Calculated properties

compound & space group & functional & result \\
\hline
SnHgS & Cmcm, orthorhombic & r²SCAN+rVV10 & single-crystal elastic constant C44 5.6 GPa; single-crystal elastic constant C55 11.0 GPa; single-crystal elastic constant C66 18.4 GPa \\
Sn₃SrSb₄ & Pnma, orthorhombic & r²SCAN+rVV10 & single-crystal elastic constant C44 21.7 GPa; single-crystal elastic constant C55 23.6 GPa; single-crystal elastic constant C66 28.3 GPa \\
AuNdAs₂ & Pnma, orthorhombic & r²SCAN & single-crystal elastic constant C11 100 GPa; single-crystal elastic constant C12 62.4 GPa; single-crystal elastic constant C13 36.4 GPa; single-crystal elastic constant C22 157 GPa; single-crystal elastic constant C23 61.1 GPa; single-crystal elastic constant C33 107 GPa \\
Sr2TiO(AsO4)2 & Cc & r²SCAN & single-crystal elastic constant C44 51.8 GPa; single-crystal elastic constant C55 66.6 GPa; single-crystal elastic constant C66 31.7 GPa; single-crystal elastic constant C15 -15.8 GPa; single-crystal elastic constant C25 4.2 GPa; single-crystal elastic constant C35 3.9 GPa \\